r²SCAN with HSE06's shift predicts that Ta18.5Al6.6Si4.4Ti1.9O68.7 glass (remark: a learned potential made the glass) has a calculated Tauc optical gap of 4.65 eV and a refractive index at 633 nm of 1.976.

r²SCAN predicts that molybdenum-tantalum-cobalt-boron glass (55 at.% Mo, 17 at.% Ta, 11 at.% Co and 17 at.% B) (remark: a learned potential made the glass) has a density of 10.80 g/cm^3, an average coordination number of 12.2, an average bond length of 2.734 angstrom and a formation energy E_f of 0.0690 eV/atom.

r²SCAN gives amorphous Zn50In27Sn23 oxide (remark: a learned potential made the glass) a static relative permittivity εr of 15.5.

r²SCAN+rVV10 gives a-La0.59Ti0.28Al0.08Hf0.05O1.66 (remark: a learned potential made the glass) a density of 5.704 g/cm^3, an elastic modulus of 90.8 GPa, an avg. CN of cations of 6.33, an average bond length of 2.306 angstrom and a formation energy E_f of -3.62 eV/atom.

r²SCAN with HSE06's shift gives La17.8Ti8.3Zr5.8Hf4.4O63.7 glass (remark: a learned potential made the glass) a calculated Tauc optical gap of 4.64 eV and a refractive index at 633 nm of 2.146.

r²SCAN+rVV10 gives amorphous Hf62Si38 oxide (remark: a learned potential made the glass) a density of 6.748 g/cm^3, an elastic modulus of 102 GPa, an avg. CN of cations of 5.43, an average bond length of 1.975 angstrom and a formation energy E_f of -3.40 eV/atom.

r²SCAN predicts that Hf23.6La9.5Zr5O42.7N19.2 glass (remark: a learned potential made the glass) has a static relative permittivity εr of 23.3.

r²SCAN predicts that amorphous Hf71La17Al12 oxide (remark: a learned potential made the glass) has a static relative permittivity εr of 20.9.

r²SCAN+rVV10 predicts that Al20.3Si13.4Mg4.6O61.8 glass (remark: a learned potential made the glass) has a density of 2.847 g/cm^3, an elastic modulus of 112 GPa, an avg. CN of cations of 4.36, an average bond length of 1.779 angstrom and a formation energy E_f of -3.10 eV/atom.

r²SCAN+rVV10 predicts that Si35.5Al3.1O33.2N28.3 glass (remark: a learned potential made the glass) has a density of 2.772 g/cm^3, an elastic modulus of 165 GPa, an avg. CN of cations of 4.02, an average bond length of 1.700 angstrom and a formation energy E_f of -2.01 eV/atom.

r²SCAN gives amorphous Si58C22H12O8 at 2.474 g/cm³ (remark: a learned potential made the glass) a static relative permittivity εr of 12.9.

r²SCAN gives Si26.4B13O37.6N23.1 glass (remark: a learned potential made the glass) a static relative permittivity εr of 5.18.

r²SCAN with HSE06's shift gives germanium-tellurium-selenium glass (41 at.% Ge, 30 at.% Te and 29 at.% Se) (remark: a learned potential made the glass; this method failed a lab check: Tauc gap, between like materials) a calculated Tauc optical gap of 0.523 eV.

r²SCAN gives cobalt-nickel-boron glass (76 at.% Co, 5 at.% Ni and 19 at.% B) (remark: a learned potential made the glass) a density of 8.405 g/cm^3, an average coordination number of 12.2, an average bond length of 2.402 angstrom and a formation energy E_f of 0.0429 eV/atom.

a learned potential predicts that Si17.1Ta14O69 glass has a density of 4.301 g/cm^3, a number density of 63.04 atoms/nm³ and a cation coordination number (average) of 4.545.

r²SCAN+rVV10 predicts that Hf27.7Al4.2Sr3.2O64.9 glass (remark: a learned potential made the glass) has a density of 8.388 g/cm^3, an elastic modulus of 132 GPa, an avg. CN of cations of 6.25, an average bond length of 2.140 angstrom and a formation energy E_f of -3.65 eV/atom.

r²SCAN predicts that La16.3Sr14.3Zr6.9Hf3.3O59.2 glass (remark: a learned potential made the glass) has a static relative permittivity εr of 20.8.

r²SCAN+rVV10 predicts that silicon-tellurium-selenium glass (23 at.% Si, 51 at.% Te and 26 at.% Se) (remark: a learned potential made the glass) has a density of 4.479 g/cm^3, an elastic modulus of 16.3 GPa, an average coordination number of 2.50, an average bond length of 2.503 angstrom and a formation energy E_f of -0.117 eV/atom.

r²SCAN predicts that Zr19.7Si13.7O66.7 glass (remark: a learned potential made the glass) has a static relative permittivity εr of 12.6.

r²SCAN+rVV10 gives amorphous Al60Si40 oxide (remark: a learned potential made the glass) a density of 2.761 g/cm^3, an elastic modulus of 109 GPa, an avg. CN of cations of 4.30, an average bond length of 1.737 angstrom and a formation energy E_f of -3.07 eV/atom.

r²SCAN with HSE06's shift predicts that Sn11.1Ge10In7.9Ga6.8O64.2 glass (remark: a learned potential made the glass) has a refractive index at 633 nm of 1.975.

r²SCAN+rVV10 predicts that amorphous As5Se95 (remark: a learned potential made the glass) has a density of 4.213 g/cm^3, an elastic modulus of 11.5 GPa, an average coordination number of 2.04, an average bond length of 2.365 angstrom and a formation energy E_f of 0.0782 eV/atom.

r²SCAN with HSE06's shift predicts that Ba11.1Hf10Si7.5Nb7.2O64.2 glass (remark: a learned potential made the glass) has a calculated Tauc optical gap of 4.77 eV and a refractive index at 633 nm of 1.874.

HSE gives amorphous Si65Al29Y6 oxynitride with 40% N (remark: a learned potential made the glass) a calculated bandgap with tail states of 4.66 eV.

r²SCAN predicts that Zn30.9In10.9Ge3.6O54.5 glass (remark: a learned potential made the glass) has a static relative permittivity εr of 12.8.

r²SCAN+rVV10 gives amorphous Si59B23La18 oxide (remark: a learned potential made the glass) a density of 2.978 g/cm^3, an elastic modulus of 56.3 GPa, an avg. CN of cations of 4.24, an average bond length of 1.819 angstrom and a formation energy E_f of -3.01 eV/atom.

r²SCAN+rVV10 gives amorphous Zr87Al13 oxynitride with 14% N (remark: a learned potential made the glass) a density of 5.407 g/cm^3, an elastic modulus of 149 GPa, an avg. CN of cations of 6.20, an average bond length of 2.113 angstrom and a formation energy E_f of -3.30 eV/atom.

r²SCAN predicts that Si23Ca18.1O48.3N10.6 glass (remark: a learned potential made the glass) has a static relative permittivity εr of 9.54.

r²SCAN with HSE06's shift gives Ta21.4Zr6Ti2.4O70.2 glass (remark: a learned potential made the glass) a calculated Tauc optical gap of 4.56 eV and a refractive index at 633 nm of 2.145.

r²SCAN gives Hf23.9Al11.3O64.8 glass (remark: a learned potential made the glass) a static relative permittivity εr of 16.0.

r²SCAN with HSE06's shift gives Zr18.5Hf13.4Al1.7O66.4 glass (remark: a learned potential made the glass) a calculated Tauc optical gap of 5.16 eV and a refractive index at 633 nm of 2.146.

r²SCAN predicts that amorphous Si72Mg23B5 oxynitride with 43% N (remark: a learned potential made the glass) has a static relative permittivity εr of 6.90.